DFT results

formula, symmetry, functional, softest optical mode frequency at q = 0 (negative if unstable) [1/cm], mean high-frequency relative permittivity, mean long-wavelength refractive index
Sr2ThLi2S5, "C2/m, no. 12", r²SCAN, 67.75, 4.869, 2.207